- TbNi4Si [Cmmm, #65]: r²SCAN mean on-site interatomic force constant (IFC) for Tb 116 N/m, mean on-site interatomic force constant (IFC) for Ni 147 N/m, mean on-site interatomic force constant (IFC) for Si 164 N/m